[DFT (PBEsol)] NaCl-type GdN: total magnetic moment per atom = 3.50 μB/atom [observed: saturation moment per atom = 3.3 μB (0 K)]
[DFT-LDA] CrSi(11-20) surface (P63/mmc, No. 194), 4.2 Å slab: total magnetic moment per atom = 1.03 μB/atom
[hybrid DFT (HSE06)] Ag2Cr3Se4S2Te (P3, No. 143): total magnetic moment per atom = 0.33 μB/atom
[DFT (PBE)] MnTiAsSb (P3m1, No. 156): total magnetic moment per atom = 0.84 μB/atom
[DFT (PBEsol)] PtNi2(100) surface (Immm, No. 71), 4.0 Å slab: total magnetic moment per atom = 0.70 μB/atom
[DFT (PBEsol)] FeCo (Pm-3m), (110) surface, 7.9 Å film: total magnetic moment per atom = 2.22 μB/atom
[DFT (PBEsol)] VTaO4(100) surface (I-4m2, No. 119), 7.7 Å slab: total magnetic moment per atom = 0.33 μB/atom
[SCAN] CoNiSi2 (Pmm2): total magnetic moment per atom = 0.12 μB/atom